DFT results

* Pb3CdTe4 (Cmmm), Tl substituting for Pb (site 2 of 2), 1 in 12: PET-OMat-S (machine-learned potential) substitution energy 0.16 eV
* GaMo$_{3}$Se$_{3}$ (P6$_{3}$/m), Pb substitutional on Ga, 1 in every 4 substituted: DFT-LDA (remark: doubtful: it includes the strain energy of another functional's geometry) substitution energy 0.20 eV
* Y4Rh3Pd (P4/mmm), Ni substituting for Rh (site 3 of 3), 1 in 12: r2SCAN meta-GGA substitution energy 1.19 eV
* BeZn3S4 (P-43m), Ga substituting for Zn, 1 in 12: PET-OMat-S (machine-learned potential) substitution energy 1.11 eV
* La$_{3}$Pd$_{5}$Si (C2/m), Ag substitutional on Pd (12-fold site), 1 in every 20 substituted: GGA-PBEsol substitution energy 0.96 eV
* V5CAs3 (P63/mcm), Mn substituting for V (8-fold site), 1 in 20: BEEF-vdW substitution energy 0.51 eV
* AlB2-type magnesium diboride, Zr substitutional on Mg, 1 in every 24 substituted: BEEF-vdW substitution energy -2.25 eV
* Al$_{2}$LaPd$_{2}$ (P4/nmm), Ag substitutional on Pd (4-fold site), 1 in every 16 substituted: HSE06 hybrid DFT (remark: doubtful: it includes the strain energy of another functional's geometry) substitution energy 1.58 eV
* Cd4Se3Te (Pm), Cl substituting for Se (site 3 of 3), 1 in 12: DFT-LDA (remark: doubtful: it includes the strain energy of another functional's geometry) substitution energy 0.15 eV
* Mg$_{2}$Pt$_{9}$Y (P4/mmm), In substitutional on Mg, 1 in every 4 substituted: TM (remark: doubtful: it includes the strain energy of another functional's geometry) substitution energy 0.41 eV
* Pb$_{5}$Se$_{2}$Sn$_{2}$Te$_{5}$ (Cm), Sb substitutional on Pb (site 5 of 5), 1 in every 15 substituted: PET-OMat-S (machine-learned potential) substitution energy 0.92 eV
* GePPd$_{2}$Sr (I4mm), Pt substitutional on Pd, 1 in every 10 substituted: HSE06 hybrid DFT substitution energy 0.01 eV
* CuInNbRh (F$\bar{4}$3m), vanadium substitutional on Nb, 1 in every 8 substituted: GGA-PBEsol substitution energy 0.56 eV
* rhombohedral BiAlO3 (R3c), P substituting for Al, 1 in 8: DFT-LDA (remark: doubtful: it includes the strain energy of another functional's geometry) substitution energy 6.97 eV
* calcium metagermanate perovskite (Pnma), Te substitutional on Ca, 1 in every 8 substituted: rev-vdW-DF2 (remark: doubtful: it includes the strain energy of another functional's geometry) substitution energy 8.22 eV
* AgSO4 (I-4), Se substituting for O, 1 in 16: SevenNet-l3i5 (machine-learned potential) substitution energy 1.42 eV